Computed values

[r2SCAN on r2SCAN+rVV10 geometries] Si(100)-p(2×2) (clean, buckled dimers), intact adsorbed SiMe3F, adsorption density 0.85 nm⁻² (remark: at best metastable, as a reacted form is lower): vacuum-level shift upon adsorption (vs. the adsorbate-free surface) = -1.13 eV
[HSE06] YAG (Y3Al5O12) (Ia-3d, no. 230), substitutional gallium impurity at the yttrium site: lowest stable charge state = -2 e
[HSE06 on r2SCAN geometries] amorphous InGaZnO4 cooled from the melt at 3 K/ps, Ga atom (bonded to 4 O; 3.20 Å from the defect) at an O vacancy holding one H (charge +1; as H on metal; the missing O was bonded to 2 In, 1 Ga and 1 Zn; nearest metals In at 2.1 Å, Zn at 2.2 Å, Ga at 2.2 Å, In at 2.8 Å and Ga at 3.3 Å) (remark: such values missed their lab check; a learned potential made the glass; includes a lasting rearrangement of the glass; the sign means little, as η is near 1): ⁷¹Ga quadrupolar coupling constant C_Q = 23.0 MHz
[HSE06 on r2SCAN geometries] a-In-Ga-O (cation ratio In:Ga = 1:1), O atom (bonded to 1 In and 2 Ga; 3.42 Å from the defect) at an O vacancy (charge 0; the missing O was bonded to 4 In; nearest metals In at 1.7 Å, In at 2.1 Å, In at 2.5 Å, In at 2.6 Å and Ga at 3.8 Å) (remark: such values missed their lab check; a learned potential made the glass; includes a lasting rearrangement of the glass): ¹⁷O quadrupolar coupling constant C_Q = 5.11 MHz
[RPBE on r2SCAN geometries] Rh on Mo's site in amorphous MoN, mean over sites (remark: not checked against measurements; a learned potential made the glass; only 2 sites gave a value; sites were chosen for an easy hop of the host's atom): solute–vacancy binding energy for an adjacent Mo vacancy (positive = attraction) = 0.25 eV, ΔQ relative to Mo self-diffusion (ΔE_m − E_b, vacancy mechanism, E_b > 0 for attraction) = -0.86 eV
[PBEsol ΔSCF on r2SCAN+rVV10 geometries] uncovered (111) face of copper, surface Cu atom (bonded to 9 Cu, and to Hf of the adsorbate; 0.1 Å below the adsorbate-free surface's top heavy atom) beside the adsorbed product of the step HfCl4 → HfCl3* + Cl*, adsorption density 1.14 nm⁻² (remark: its lab check passed, but had no case like this; the product may have lower forms): Fermi-referenced Cu 2p3/2 XPS binding energy calibrated to a single measured peak = 933.26 eV, Cu 2p3/2 binding energy shift relative to the substrate peak = 0.44 eV
[B2GP-PLYP-D3(BJ)//ωB97X-D3(BJ)] gaseous TiCpH3, name: (cyclopentadienyl)trihydridotitanium (remark: not checked against measurements): ionization energy without geometry relaxation = 9.82 eV, first adiabatic ionization energy (cation relaxes to a rearranged structure) = 6.78 eV, E(neutral) − E(anion) with both at the neutral equilibrium geometry = 0.53 eV, adiabatic electron affinity = 0.99 eV, E(neutral) − E(anion) at the anion's equilibrium geometry = 1.23 eV
[HSE06] monoclinic HfO2 (P21/c), Tc on Hf's site, net spin 0 μB at charge -3 and 1 μB at charge -4, in a metastable form at charge -3 (remark: one charge is never the lowest (negative U); a lower electronic state was found; the host also self-traps holes; such barriers missed their lab check, and real ones can be far lower): Marcus activation energy for hole capture by the defect in charge state -4 = 2.07 eV
[scalar-relativistic r2SCAN] boron–argon neutral-atom pair in isolation, spin treatment: unrestricted, state: lowest found: net number of unpaired electrons at 2.2 Å = 1, net number of unpaired electrons at 2.4 Å = 1, net number of unpaired electrons at 2.6 Å = 1, net number of unpaired electrons at 2.8 Å = 1, net number of unpaired electrons at 3 Å = 1
[LAK on r2SCAN geometries] amorphous indium gallium zinc oxide with an atomic ratio of In:Ga:Zn = 1:1:4, O vacancy (charge +1; the missing O was bonded to 1 Ga and 3 Zn; nearest metals Ga at 1.7 Å, Zn at 1.7 Å, Zn at 2.2 Å, Zn at 2.6 Å and Zn at 2.9 Å) (remark: not checked against measurements; a learned potential made the glass; this form is never the stable one in HSE06): standard deviation of the full EPR spectrum due to In, Ga and H hyperfine splittings = 100.3 mT, RMS field spread σ_B of the whole In, Ga and H EPR hyperfine pattern about its center of gravity (largest single-nucleus contribution excluded) = 4.4 mT, spin participation ratio (as a fraction of a cell of about 160 atoms) = 0.040
[r2SCAN] ZnO (P6_3mc, no. 186), (0001) intrinsic stacking fault of type I1 with an Cu interstitial, defect charge of +1 (remark: not checked against measurements): minimum segregation energy over sites in the planar fault, for the side of the polar fault on which the defect has the lower energy, negative if bound to the fault = -0.193 eV
[RPBE ΔSCF on r2SCAN+rVV10 geometries] uncovered (0001) face of ruthenium, surface Ru atom (bonded to 9 Ru, and to 2 C of the adsorbate; level with the adsorbate-free surface's top heavy atom; one of 2 alike) beside intact adsorbed pyridine, adsorption density 0.99 nm⁻² (remark: its lab check passed, but had no case like this): Fermi-referenced Ru 3d5/2 XPS binding energy calibrated to a single measured peak = 279.75 eV, Ru 3d5/2 binding energy shift relative to the substrate peak = -0.24 eV
[scalar-relativistic CCSD(T)] an isolated pair of neutral Xe and Pt atoms, lowest electronic state found, relative to the separate atoms (remark: not checked against measurements; lacks spin-orbit coupling, which matters here): two-body interaction energy at 1.2 Å separation = 141.4 eV, two-body interaction energy at 1.3 Å separation = 90.42 eV, two-body interaction energy at 1.4 Å separation = 57.86 eV, two-body interaction energy at 1.5 Å separation = 36.85 eV, two-body interaction energy at 1.6 Å separation = 23.16 eV, two-body interaction energy at 1.8 Å separation = 8.378 eV
[r2SCAN ΔSCF on HSE06 geometries] pseudomorphic Al0.25Ga0.75N/GaN(0001), Al atom (bonded to 1 H at 1.76 Å and 4 N at 1.93 to 2.00 Å; bonded to the added H; 0.9 Å into the Al0.25Ga0.75N from the interface at the N face (000-1) of GaN) at interstitial H (charge -1; 0.3 Å into the Al0.25Ga0.75N from the interface at the N face (000-1) of GaN) in a stack (remark: atoms' shifts narrowly missed their lab check; one small model of the interface; the alloy is an ordered stand-in; the frozen core made Al's shifts 12% off in test molecules): change in the same atom's Al 2p binding energy on introducing the defect = -0.61 eV
[LC-ωPBE-D3(BJ)/SMD//B3LYP-D4] HF2⁻-mediated Si–O bond scission in the SiO2 model cluster SiF3-OSi(OSiH3)3 in water, microsolvated by 3 extra waters, 1 mol/L etchant, associative route (remark: this method missed its lab check; no saddle was found, so a constrained structure stands in for it): ΔG_TS1 relative to the sum of the isolated reactants (Si–F bond making, T = 25 °C) = 28.4 kJ mol⁻¹, Gibbs free energy change at 25 °C on going from the separated reactants to transition state 4 (breaking of the Si-O bond) = -16.4 kJ mol⁻¹
[scalar-relativistic r2SCAN] indium–platinum neutral-atom pair in isolation, lowest-energy state found, with respect to the isolated atoms (remark: not checked against measurements): two-body interaction energy at 0.9 Å separation = 479.0 eV, two-body interaction energy at 1 Å separation = 303.4 eV
[r2SCAN+rVV10] hydroxylated monoclinic ZrO2(-111), with 4.5 bridging OH per nm², reaction BuSH → SBu* + H* (by S-H scission; BuSH = butanethiol), 1.33 nm² cell (remark: this method missed its lab check on barriers): apparent barrier (transition state vs. separated reactants) = -0.97 eV
[LAK on r2SCAN geometries] amorphous indium gallium zinc oxide with an atomic ratio of In:Ga:Zn = 2:3:1, O atom (bonded to 1 In, 1 Ga and 2 Zn; 3.90 Å from the defect) at an O vacancy holding two H (charge +2; as one H on metal and a hydroxyl; the missing O was bonded to 1 In and 2 Ga; nearest metals Ga at 2.0 Å, In at 2.0 Å, Ga at 2.5 Å, Zn at 3.5 Å and Ga at 3.5 Å) (remark: such values missed their lab check; a learned potential made the glass): ¹⁷O quadrupolar coupling constant C_Q = 2.63 MHz
[rev-vdW-DF2 with HSE06 band edges] MgO (Fm-3m, no. 225), substitutional arsenic impurity at the magnesium site, each chemical potential set to the energy per atom of the pure element (remark: not checked against measurements): E_form (E_F at midgap) = 5.69 eV, thermodynamically stable charge state at E_F = E_VBM + E_g/2 = 1 e
[r2SCAN] β-phase Ga2O3 (C2/m) doped on Ga sites to Ti/(Ti + Ga) = 2.5 at.% (9.5×10²⁰ Ti atoms/cm³), uncharged dopants in a regular array, each next to 6 oxygen atoms, r2SCAN lattice as before doping, SOC ignored (remark: not checked against measurements; dopant states pin the Fermi level, so the carrier count is an estimate): electron–dopant coupling strength (RMS matrix element × cell volume, Δk = 0.67 Å⁻¹, 1.19 eV from the CB edge) = 31 eV Å³
[transition-state theory on HSE06-D3(BJ)//r2SCAN+rVV10 with a ωB97M-V cluster correction] (101)-oriented alpha-cristobalite SiO2 with a silanol number of 4.9 OH/nm2 (all single silanols), reaction O-SiH3* + H → O-SiH2* + H2 (hydrogen abstraction by a radical; following O-H* + SiH3(NiPr2) → O-SiH3* + HNiPr2; the grafted Si is bonded to one O of the surface), A_cell = 1.63 nm² (remark: not checked against measurements): log10 of the barrier-crossing rate in s⁻¹ per vacant site from the gas phase at 100 °C and 1 Torr = 4.6, log10 of the barrier-crossing rate in s⁻¹ per vacant site from the gas phase at 200 °C and 1 Torr = 4.8, log10 of the barrier-crossing rate in s⁻¹ per vacant site from the gas phase at 300 °C and 1 Torr = 4.9, log10 of the barrier-crossing rate in s⁻¹ per vacant site from the gas phase at 400 °C and 1 Torr = 5.0
[PBE0-D3(BJ)/SMD//B3LYP-D4] H3O⁺-promoted Si–N hydrolysis of the hydrogen-rich nitride or polysilazane cluster model SiH2(NH2)-NHSiH3 in water, microsolvated by 3 extra waters, 1 mol/L etchant, associative route (remark: this method missed its lab check; in ωB97M-V/SMD it lies below a neighboring minimum, so is no barrier from that side): TS2 free energy referenced to the free reactants (H-transfer step, T = 25 °C) = -15.8 kJ mol⁻¹
[ωB97M-V//PBE0-D3(BJ)] gas-phase reaction YCp3(NH2Me) → YCp3 + MeNH2 (remark: not checked against measurements): DH_298 (bond dissociation enthalpy) = 84.9 kJ mol⁻¹, Gibbs energy change on reaction at 298 K and 1 bar = 39 kJ mol⁻¹, Gibbs energy change on reaction at 500 K and 1 bar = 8 kJ mol⁻¹, Gibbs energy change on reaction at 700 K and 1 bar = -22 kJ mol⁻¹
[r2SCAN-D4/SMD//B3LYP-D4] oxidation by H2O2 in water of the Ge–Si bond in SiGe under native oxide (modeled as a Ge(OSiH3)2(SiH3)-SiH3 cluster), stepwise oxidation mechanism, 3 additional explicit waters, etchant concentration 1 mol/L (remark: this method missed its lab check): Gibbs energy change ΔG for forming the prereaction complex from the separated reactants at 25 °C = 18.6 kJ mol⁻¹, Gibbs energy of the first transition state relative to the separated reactants (Si-O forms, Ge-Si breaks and H transfer, 25 °C) = 76.4 kJ/mol, free-energy change at 25 °C from the separated reactants to the intermediate with the bond broken and the site left vacant = 50.2 kJ mol⁻¹, Gibbs energy of the second transition state relative to the separated reactants (Ge-O forms, O-O breaks and 2 H transfers, 25 °C) = 73.8 kJ/mol, G_rel of the product complex (25 °C, reference: infinitely separated reactants) = -422.5 kJ mol⁻¹